First-principles data

PET-MAD, in a cluster expansion on structures that the potential relaxed and DFT didn't run on Y3AsSe2 (Immm), pair: As Se finished: antisite fraction at 1000 K from an MLIP-based cluster expansion = 66.7 %, chemical ordering energy from a cluster expansion fitted to a machine-learning potential = 6 meV atom⁻¹